DFT results

| Crystal | Space group | Case | Functional | Substitution energy E<sub>sub</sub> [eV] |
|---|---|---|---|---|
| AsGaInP | P-4m2, no. 115 | point defect Sb<sub>P</sub> (next to 4 In), 1 out of 8 | MACE-MPA-0+D3(BJ) (machine-learned potential) | 0.61 |